Calculated properties

crystal; symmetry; case; theory; theoretical band gap E_g [eV]
Ga3Mg2Pd2; -; film, in (001) orientation,, around 12 Å in thickness, indices relative to the ordered structure's axes, outermost Ga exchanged for In; r2SCAN; 0.00
As4CdGe2Zn; I-4; -; HLE16; 0.25
In2Te5(II); C2/c; -; HSE06+D3(BJ); 1.07
AsHfP; P4/nmm; (100) slab, film 10.7 angstroms in thickness; r2SCAN+SOC; 0.00
RhYZn; P-62m; -; HSE06; 0.00
CuNi2Ti; P4/mmm; (110) slab, film 6.4 angstroms in thickness; HSE06; 0.00
LaPtAuAl2; P4/nmm; -; HSE06; 0.00
Be2GeIn4N8Si; Amm2; -; HSE06; 2.27
Al5AsN2PSb; Cm; -; OFR2; 0.00
Co2CuSn4; R-3m; -; HSE06; 0.00
Ga8MgNi6; R-3; -; r2SCAN; 0.00
BaNi2Si; -; film, in (100) orientation,, ~10 Å thick, outermost Ba replaced by Ca; r2SCAN; 0.00